Computed values

## As₂Ga₃In₂Sb₃ (Imm2, No. 44)
r2SCAN meta-GGA results
lattice constant a: 4.329 Å
lattice constant b: 4.330 Å
lattice constant c: 30.64 Å
density: 5.517 g/cm³
mean distance to the nearest neighbour: 2.617 Å

## Cu3Au-type Ir₃Nb, +2% [110] uniaxial strain
r2SCAN meta-GGA results
lowest optical phonon at the zone centre (negative if imaginary): 121.8 cm⁻¹

## As₂Be₂GeP₂Sn (C2, No. 5)
GGA-PBEsol results
energy of formation: -0.19 eV per atom

## Sc2Se2Te (Immm), +1% biaxial strain in the (100) plane
GGA-PBEsol results
volume: 26.2 Å³ per atom

## GaGeK (P6₃/mmc, No. 194)
GGA-PBEsol results
lowest optical phonon at the zone centre (negative if imaginary): 40.64 cm⁻¹

## AlAs₄Ga₂In (Amm2, No. 38), -1% [100] uniaxial strain
r2SCAN meta-GGA results
lowest optical phonon at the zone centre (negative if imaginary): 49.73 cm⁻¹

## NiSiTa (F4̄3m, No. 216), under biaxial strain of -1% in the (001) plane
DFT-LDA results
volume: 14.2 Å³ per atom

## ZrNi2Sb (P63/mmc)
r2SCAN meta-GGA results
resistivity from phonons at 300 K (in the basal plane): 45.71 μΩ cm
resistivity from phonons at 300 K (along c): 155.1 μΩ cm
electron-phonon coupling constant λ: 0.554
electrons' mean free path at 300 K: 3.825 nm

## IrCu8 (I4/mmm)
r2SCAN meta-GGA results
theoretical band gap: 0.00 eV

## Si₆VW₂ (C222, No. 21)
GGA-PBEsol results
bulk modulus: 219 GPa

## MnCo2FeN (P4/mmm)
r2SCAN meta-GGA results
density: 7.473 g/cm³
mean distance to the nearest neighbour: 2.038 Å
lattice constant a: 3.746 Å
lattice constant c: 3.843 Å
mean distance from the Fe site to its 12 nearest neighbours: 2.672 Å

## AgIn₂La (R3m, No. 160)
PET-OMAD-S (machine-learned potential) results
elastic constant C11: 58.91 GPa
elastic constant C12: 54.97 GPa
elastic constant C13: 50.11 GPa
elastic constant C33: 66.59 GPa
elastic constant C44: -1.40 GPa

## AlNiRuTi (F4̄3m, No. 216), at the lattice parameters of TiRuRhAl
r2SCAN meta-GGA results
density of states within about 0.2 eV of the Fermi level: 0.551 states/eV per atom
mean Fermi velocity: 3.336 10⁵ m/s
spin polarisation near the Fermi level: 18.19 %
largest spin moment on one atom: 0.514 μB

## BGaInP₃ (P3m1, No. 156), -3% [0001] uniaxial strain
PET-OMat-S+D3(BJ) (machine-learned potential) results
mean lattice thermal conductivity at 300 K: 6.379 W/(m K)
lattice thermal conductivity across the c axis at 300 K: 7.177 W/(m K)
lattice thermal conductivity along the c axis at 300 K: 4.784 W/(m K)
mean lattice thermal conductivity at 300 K with a single isotope of each element: 6.422 W/(m K)

## In₂Rh (Fm3̄m, No. 225), at the lattice parameters of AuIn₂
HSE06 hybrid DFT results
remark: without LO-TO splitting
top optical phonon: 110 cm⁻¹

## CdGeK₂S₄ (I4̄, No. 82)
DFT-LDA results
lowest optical phonon at the zone centre (negative if imaginary): 57.78 cm⁻¹

## LiNaO (F4̄3m, No. 216)
MACE-MPA-0+D3(BJ) (machine-learned potential) results
volume: 11.1 Å³ per atom

## Al₅Ir (Pmmm, No. 47)
rev-vdW-DF2 results
density of states within about 0.2 eV of the Fermi level: 0.365 states/eV per atom

## CrIr3 (P2/m)
GGA-PBEsol results
remark: not the ground state; doubtful: it relaxed to a cell whose proportions differ from the given one's by over 8%
energy of formation: -0.12 eV per atom

## Mo₄W₅ (I4/mmm, No. 139), under biaxial strain of -1% in the (100) plane
EAM (force field) results
remark: without LO-TO splitting
top optical phonon: 257 cm⁻¹

## MgPbZnSnTe4 (P2/m)
GGA-PBEsol results
energy of formation: -0.38 eV per atom

## ordered LiCl₀.₅I₀.₅ (I4̄2d, No. 122), under biaxial strain of -1.5% in the (001) plane
PET-OMat-S+D3(BJ) (machine-learned potential) results
volume: 24.4 Å³ per atom

## Mg₂S₃TeZn₂ (R3m, No. 160), under biaxial strain of +0.75% in the (0001) plane
HSE06 hybrid DFT results
theoretical smallest direct gap: 1.283 eV
energy relative to the unstrained cell: 0.895 meV/atom
mean in-plane stress, positive in tension: 0.801 GPa

## AuTiW (P3̄m1, No. 164)
HSE06 hybrid DFT results
volume: 16.2 Å³ per atom